Simulation summary

GdNiBi2 (P4/nmm)
functional: PBEsol
density of states within about 0.2 eV of the Fermi level: 0.717 states/eV per atom
spin polarisation near the Fermi level: -15.56 %
largest spin moment on one atom: 6.763 μB

In2Sc2Al3N7 (I4/mmm, no. 139)
functional: r2SCAN
electron effective mass: 0.35 m_e

RuMo5Ge2 (P-4m2, no. 115)
functional: HSE06
density of states within about 0.2 eV of the Fermi level: 0.487 states/eV per atom

CuPdCr2 (P4/mmm, no. 123)
functional: PBEsol+DMFT
largest lasting moment of a d shell in the paramagnet: 3.810 μB
largest instantaneous moment of a d shell: 3.990 μB

CrTi4N4 (I4/m, no. 87)
functional: r2SCAN
elastic Debye temperature: 807.6 K

SrGeP2O8 (C2/m)
functional: vdW-DF2
median energy of the optical transitions: 10.80 eV

TiZrHf2O8 (P-42m, no. 111), biaxially strained by -0.5% in the (001) plane
functional: r²SCANh
calculated band gap: 4.8 eV

ScSbSe3, nanosheet, isotropic in-plane strain of +0.8%
functional: r2SCAN
remark: doubtful
ionization potential: 6.6 eV